Calculated properties

Formula; Case; Functional; Remark; Result
clean AlAs(110); "reaction GeH4(g) → GeH3* + H* (dissociative adsorption; GeH3 goes to the Al atom and H to the As atom) at two bonded surface atoms (bare Al and bare As), 1.36 nm² cell"; rev-vdW-DF2//r2SCAN+rVV10; r2SCAN+rVV10 missed its lab check on barriers; "barrier height ΔE‡ referenced to the adsorbed reactant state 1.02 eV; energy of the activated complex with the isolated reactants taken as zero 0.62 eV; activation barrier for the reverse reaction 0.61 eV"
β-Si3N4(0001) with respective NH2 and NH surface densities of 6.0 and 6.0 nm⁻²; reaction N-H* + Zr(OMe)4 → N-Zr(OMe)3* + MeOH (first ligand exchange), 1.50 nm² cell; HSE06-D3(BJ)//r2SCAN+rVV10 with a ωB97M-V cluster correction; r2SCAN+rVV10 missed its lab check on barriers; "barrier height ΔE‡ referenced to the adsorbed reactant state 0.85 eV; energy of the activated complex with the isolated reactants taken as zero -0.38 eV; E(TS) − E(adsorbed products) 0.42 eV"
H-covered AlN(0001)-(2×2) surface with N adatoms; "reaction GeH4(g) + H* → GeH3* + H2(g) (exchange with a surface group; the molecule's H atom bonds to the surface group's H atom, and the rest of the molecule stays on the surface) at a surface N adatom, 1.00 nm² cell"; rev-vdW-DF2//r2SCAN+rVV10; not checked against measurements; "forward reaction barrier from the adsorbed state 2.66 eV; ΔE‡ measured from the infinitely separated reactants 2.44 eV; overall activation energy, largest rise from any state to a later one, with desorption included 2.66 eV"
Mo2N(001) (β phase, bare surface); "etch step *NH + HCl(g) → Cl (on 2 Mo) + *NH-H (HCl splitting its H-Cl bond; once the site has reacted with 1 HCl), 1.44 nm² cell"; r2SCAN+rVV10; "not checked against measurements; a barrierless path may exist; a higher saddle may lie on the way; a lower path may exist; r2SCAN+rVV10's magnetism here may be an artefact; the saddle covers only a later part of the step; the surface is metastable, as it has a lower form"; "activation barrier relative to the initial state 1.32 eV; relative energy of the transition state, with the separated reactants as zero -1.16 eV"
Ge(100)-2×1 covered by OH and H (one each per dimer), same-side OH arrangement along the dimer row; reaction O-H* + SiH2Cl2 → O-SiH2Cl* + HCl (first ligand exchange), 1.28 nm² cell; ωB97M-V//r2SCAN+rVV10; r2SCAN+rVV10 missed its lab check on barriers; "forward reaction barrier from the adsorbed state 0.20 eV; ΔE‡ measured from the infinitely separated reactants -0.36 eV; reverse activation barrier measured from the adsorbed final state 0.45 eV; overall activation energy, largest rise from any state to a later one, with desorption included 0.44 eV"
hydroxylated rutile SnO2 (110) surface with terminal and bridging OH densities of 4.7 and 4.7 nm⁻² respectively; "reaction O-Ga(NMe2)2* + H2O → O-Ga(NMe2)(OH)* + HNMe2 (co-reactant's ligand exchange; following O-H* + Ga(NMe2)3 → O-Ga(NMe2)2* + HNMe2; the grafted Ga is bonded to one O and one OH of the surface), 1.29 nm² cell"; rev-vdW-DF2//r2SCAN+rVV10; "r2SCAN+rVV10 missed its lab check on barriers; a barrierless path may exist; a structure isn't fully relaxed; charge probably enters the slab's conduction band, so it's sensitive to the k-mesh and method; sensitive to the slab's thickness; the reference surface relaxed to a lower form; the starting surface has a lower form; the surface rearranged as it relaxed"; forward reaction barrier from the adsorbed state 0.37 eV
otherwise bare GaN(10-10); reaction CH3* + H* → CH4(g) (recombinative desorption) at two bonded surface atoms (B-CH3 and N-H), 1.32 nm² cell; HSE06-D3(BJ)//r2SCAN+rVV10; r2SCAN+rVV10 missed its lab check on barriers; "activation energy 2.19 eV; reverse activation barrier measured from the adsorbed final state 1.85 eV"
F-terminated Si(110) (one F per surface Si atom); etch step (*Si)(*SiF)2SiF + Cl(g) → (*Si)(*SiF)SiClF + *SiF• (Cl• breaking the Si-Si chain bond), 1.25 nm² cell; HSE06-D3(BJ)//r2SCAN+rVV10; "this method missed its lab check on barriers; a barrierless path may exist; a lower path may exist; any barrier to the etchant's arrival is left out; other bonds change too; semilocal DFT tends to lower or remove radicals' barriers; the saddle covers only a later part of the step; the saddle may be that of another motion"; energy barrier measured from the path's initial state 1.41 eV
a-SiO2 (4.1 OH/nm²); "reaction O-H* + O-Ga(NMe2)2* → (O)2Ga(NMe2)* + HNMe2 (later ligand exchange; following O-H* + Ga(NMe2)3 → O-Ga(NMe2)2* + HNMe2; the grafted Ga is bonded to one O and one OH of the surface), 1.45 nm² cell"; HSE06-D3(BJ)//r2SCAN+rVV10; "r2SCAN+rVV10 missed its lab check on barriers; one patch of a glass that a learned potential made; the starting surface has a lower form"; "Ea from the initial state of the path 0.02 eV; E(TS) − E(adsorbed products) 0.10 eV"
β-ZrF4(100); ligand transfer F* + SOCl2 → Cl* + SOFCl, which hands Cl to a top Zr atom (originally bonded to 6 F), 1.54 nm² cell; r2SCAN+rVV10; "this method missed its lab check on barriers; a higher saddle may lie on the way; a lower path may exist"; "intrinsic barrier from the adsorbed state 1.21 eV; relative energy of the transition state, with the separated reactants as zero 0.12 eV; reverse reaction barrier with the products still adsorbed 0.37 eV; overall energy barrier, desorption included (largest energy rise from any state to any later state) 1.29 eV"
bare Ta(110); "reaction Et* → CH2=CH2* + H* (ligand's decomposition on a metal; following C2H6 → Et* + H), 1.23 nm² cell"; rev-vdW-DF2//r2SCAN+rVV10; -; "activation energy 0.30 eV; activation energy of the reverse reaction 0.77 eV"
otherwise bare InSb(110); reaction CH3* + H* → CH4(g) (recombinative desorption) at two top atoms that face each other across a trough (In-CH3 and Sb-H), 1.80 nm² cell; ωB97M-V//r2SCAN+rVV10; r2SCAN+rVV10 missed its lab check on barriers; "activation energy 1.22 eV; reverse activation barrier measured from the adsorbed final state 2.45 eV"
bare anatase TiO2(001); etch step CHF3(g) → CF2 (near the surface, with no covalent bond to it) + F (on 1 Ti) + H (on 1 O), with the surface's Ti-O parted (CHF3 breaking its C-F bond), 1.28 nm² cell; RPBE//r2SCAN+rVV10; "not checked against measurements; a higher saddle may lie on the way; other bonds change too; the saddle covers only a later part of the step; the surface is metastable, as it has a lower form"; "intrinsic barrier from the adsorbed state 0.50 eV; relative energy of the transition state, with the separated reactants as zero 0.60 eV; overall activation barrier (maximum energy increase from any state to a subsequent one) 0.60 eV"
clean tungsten (110) surface; "reaction F* + H* → HF (ligand's removal by adsorbed hydrogen; following HF → F* + H*), 1.13 nm² cell"; rev-vdW-DF2//r2SCAN+rVV10; not checked against measurements; "activation energy 1.67 eV; reverse activation barrier measured from the adsorbed final state 0.08 eV; overall activation energy, largest rise from any state to a later one, with desorption included 1.89 eV"
GaN(0001) with three F for every four top Ga atoms; ligand transfer F* + TiCl4 → Cl* + TiFCl3, which hands Cl to a top Ga atom (originally bonded to 3 N and 3 F), 1.40 nm² cell; RPBE//r2SCAN+rVV10; "r2SCAN+rVV10 missed its lab check on barriers; a higher saddle may lie on the way; a lower path may exist; other bonds change too; the polar slab has an unscreened field; the saddle may be that of another motion"; "intrinsic barrier from the adsorbed state 0.24 eV; relative energy of the transition state, with the separated reactants as zero -0.29 eV; reverse reaction barrier with the products still adsorbed 0.21 eV"
hydrogen-terminated diamond(111), one H atom per top C; etch step (*C)3CH + OH(g) → (*C)3C• + H2O(g) (OH• taking H), 0.88 nm² cell; r2SCAN+rVV10; "this method missed its lab check on barriers; no saddle was found; semilocal DFT tends to lower or remove radicals' barriers"; "activation barrier relative to the initial state 0.00 eV; overall energy barrier, desorption included (largest energy rise from any state to any later state) 0.34 eV"